Simulation summary

According to LAK on r²SCAN geometries, an O atom (bonded to 1 In and 2 Ga; 3.23 Å from the defect) at an O vacancy (charge +2; the missing O was bonded to 3 In; nearest metals In at 1.9 Å, In at 2.3 Å, In at 2.3 Å, Ga at 3.0 Å and Ga at 3.5 Å) in a-InGaZnO4 (cooling rate 3 K/ps) (remark: such values missed their lab check; a learned potential made the glass) has a ¹⁷O quadrupolar coupling constant C_Q of 2.05 MHz.